Computed values

formula  theory  remark  result
one Sb atom on a free-standing 1H-WS2 sheet with an O impurity on one S site of the upper surface  HSE06+rVV10 on r2SCAN+rVV10 geometries  not checked against measurements; assumes that the spin changes freely  penetration barrier from above, relative to the landing site 6.82 eV; penetration barrier from below, relative to the landing site 6.71 eV
single Ta atom on suspended single-layer 1T-PtSe2 with one V_Se in the top face  rev-vdW-DF2 on r2SCAN+rVV10 geometries  not checked against measurements; may not be converged; from below, a trap on the path costs more to leave; assumes that the spin changes freely  penetration barrier from above, relative to the landing site 2.95 eV; penetration barrier from below, relative to the landing site 0.08 eV
isolated Pb atom on substrate-free single-layer h-BN with a 21.8° misorientation tilt boundary of pentagons and heptagons having homonuclear B-B bonds  rev-vdW-DF2 on r2SCAN+rVV10 geometries  not checked against measurements; assumes that the spin changes freely  penetration barrier from above, relative to the landing site 6.93 eV; penetration barrier from below, relative to the landing site 6.89 eV
single Pb atom on freestanding pristine monolayer InSe  rev-vdW-DF2 on r2SCAN+rVV10 geometries  not checked against measurements  trans-sheet penetration energy barrier measured from the as-landed position 1.83 eV